- Cu substituting for Ti at the Σ3 (112)[1-10] symmetric tilt grain boundary in rock-salt TiN, substituting for Ti 1.2 Å from the boundary plane, one solute atom per 0.88 nm²: r2SCAN (remark: not checked against measurements) E$_{seg}$ relative to a substitutional site in bulk TiN (negative if bound) -0.89 eV